{"formula": "PbRhIrSc₃", "sg": "I4/mmm", "case": "I4/mmm order with 80% unlike pairs", "xc": "BEEF-vdW", "remark": "doubtful: it includes the strain energy of another functional's geometry", "energy difference ΔE with respect to the I4/mmm arrangement having 100% dissimilar-atom pairs [meV/atom]": 2.036}